We ran optB88-vdW on the V<sub>Te</sub><sup>×</sup> defect (site 1 of 6) in triclinic Cd<sub>3</sub>Hg<sub>2</sub>ZnTe<sub>6</sub> (cadmium mercury zinc telluride) (No. 1) (36-atom supercell, elemental reference states) (remark: doubtful: it includes the strain energy of another functional's geometry) and found that its E<sub>f</sub> is 1.11 eV.
When the Zr<sub>Cu</sub> defect in cubic intermetallic Pt<sub>7</sub>Cu (No. 225) (site fraction 1/4) is calculated with HISS (remark: doubtful), the N(E) within ~0.4 eV of E<sub>F</sub> is 0.749 states/eV per atom.
When the Ti<sub>Zr</sub><sup>×</sup> defect in tetragonal CrTi<sub>2</sub>ZrN<sub>4</sub> (chromium titanium zirconium nitride) (No. 123) (simulation box of 32 atoms) is calculated with r²SCAN (remark: doubtful), the net magnetic moment of the simulation cell (spin only) is 10.72 Bohr magnetons.
We ran GGA-PBEsol on hexagonal intermetallic Ta<sub>2</sub>Fe<sub>3</sub>Co (No. 194) and found that its bulk modulus B is 252 GPa.
When a (110)-oriented surface of tetragonal intermetallic Rh<sub>8</sub>Co (No. 139) (11.3 Å slab) is calculated with HSE (remark: not the ground state), the computed band gap E<sub>g</sub> is 0.00 eV.
We ran PET-OMat-S (machine-learned potential) on rhombohedral intermetallic Sc<sub>4</sub>PtAu<sub>2</sub>Zn (No. 166) and found that its softest optical mode frequency at q = 0 (negative if unstable) is 28.29 cm^-1.
When substitutional vanadium on the hafnium site (site 5 of 5) in trigonal ordered HfSe<sub>1.4</sub>Te<sub>0.6</sub> (No. 156) (site fraction 1/15) is calculated with HSE06+D3(BJ), the net magnetic moment of the simulation cell (spin only) is 1.454 Bohr magnetons and the largest single-site spin moment (m<sub>max</sub>) is 1.910 Bohr magnetons.
When the Cd<sub>As</sub><sup>×</sup> defect (8-fold site) in orthorhombic CsMg<sub>2</sub>Cd<sub>2</sub>As<sub>3</sub> (cesium magnesium cadmium arsenide) (No. 47) (32-atom supercell, elemental reference states) is calculated with GGA-PBEsol, the E<sub>f</sub> is 2.10 eV.
We ran HSE on a neutral Ru vacancy (next to 4 Al, 2 Nb and 2 Ti) in TiNb2Ru6Al3 (I4/mmm) (24-atom cell) and found that its N(E) within ~0.4 eV of E<sub>F</sub> is 0.197 states/eV per atom.
We ran r²SCAN on the Au<sub>Rh</sub> defect in triclinic intermetallic Sr<sub>5</sub>RhAg<sub>2</sub> (No. 2) (site fraction 1/4) and found that its lattice constant a is 7.541 Å, its cell parameter along the b axis is 8.434 Å, its unit-cell edge length c is 9.950 Å, its mean dopant–neighbour distance over the 6 closest atoms is 3.108 Å and its per-atom volume change ΔV/V<sub>0</sub> is 1.475 %.
We ran r²SCAN on the Pd<sub>Ta</sub><sup>×</sup> defect in cubic intermetallic Ta<sub>3</sub>Pd (No. 223) (simulation box of 32 atoms) and found that its average outward displacement of the defect's nearest neighbors is 0.000 Å and its largest host-atom relaxation distance is 0.060 Å.
When hexagonal ordered LaNiSb<sub>0.5</sub>P<sub>0.5</sub> (No. 187) is calculated with WC, the N(E) within ~0.4 eV of E<sub>F</sub> is 0.633 states/eV per atom.
We ran GGA-PBEsol on a (100)-oriented surface of tetragonal intermetallic SrCa<sub>2</sub>Ga<sub>2</sub> (No. 139) (12.1 Å slab) and found that its surface energy per unit area is 0.59 J m⁻².
When the F<sub>i</sub><sup>×</sup> defect in infinite-layer CaCuO<sub>2</sub> (simulation box of 32 atoms) is calculated with GGA-PBEsol, the N(E) within ~0.4 eV of E<sub>F</sub> is 0.241 states/eV per atom.
We ran GGA-PBEsol on the Y<sub>Ba</sub> defect in tetragonal BaMn<sub>2</sub>Ge<sub>2</sub> (barium manganese germanide) (No. 139) (site fraction 1/5) and found that its N(E) within ~0.4 eV of E<sub>F</sub> is 0.677 states/eV per atom, its spin polarisation near the Fermi level is -34.18 %, its net magnetic moment of the simulation cell (spin only) is 20.68 Bohr magnetons and its largest single-site spin moment (m<sub>max</sub>) is 2.324 Bohr magnetons.
We ran LDA on the (100) surface of MgPb2SSe2 (Imm2) (6.1 Å film) (remark: doubtful: it includes the strain energy of another functional's geometry) and found that its surface energy per unit area is 0.85 J m⁻².
We ran SG4 on the Li<sub>Ag</sub> defect in orthorhombic intermetallic Mg<sub>3</sub>Ag<sub>2</sub>Ga<sub>9</sub> (No. 71) (dopant: Li, 25%) and found that its N(E) within ~0.4 eV of E<sub>F</sub> is 0.293 states/eV per atom.
We ran sX-LDA on tetragonal intermetallic MgSc<sub>2</sub>Zr (No. 123) and found that its N(E) within ~0.4 eV of E<sub>F</sub> is 0.917 states/eV per atom.
We ran r2SCAN0 on the V<sub>Cd</sub><sup>×</sup> defect (site 1 of 2) in rhombohedral Cd<sub>2</sub>AlBiO<sub>6</sub> (cadmium aluminum bismuth oxide) (No. 146) (simulation box of 40 atoms) and found that its computed largest eigenvalue gap in the neighborhood of the Fermi level is 1.543 eV, its net magnetic moment of the simulation cell (spin only) is 2 Bohr magnetons and its largest single-site spin moment (m<sub>max</sub>) is 0.400 Bohr magnetons.
When the V<sub>Hf</sub><sup>×</sup> defect (next to 6 Hf, 1 Sc and 5 Zr) in triclinic intermetallic Sc<sub>3</sub>Hf<sub>4</sub>Zr<sub>4</sub> (No. 2) (44-atom supercell, elemental reference states) is calculated with PET-MAD-S 1.6 (machine-learned potential), the E<sub>f</sub> is 2.00 eV.
We ran GGA-PBEsol on In2S2Se (C2/c) and found that its formation energy from the elements is -0.54 eV atom⁻¹.
We ran GGA-PBEsol on V substituting for Mo (site 3 of 4) in TaMo4Se10 (P1) (1 in 8) (remark: doubtful: it includes the strain energy of another functional's geometry) and found that its ΔE<sub>sub</sub> is -0.07 eV.
When the V<sub>Y</sub><sup>×</sup> defect (14-fold site) in hexagonal intermetallic Y<sub>6</sub>NiSn<sub>2</sub> (No. 189) (27-atom supercell, elemental reference states) is calculated with r²SCAN, the E<sub>f</sub> is 1.77 eV.
We ran GGA-PBEsol on the (0001) surface of Au2SnSb2 (R-3m) (8.0 Å film) and found that its work function is 4.35 eV.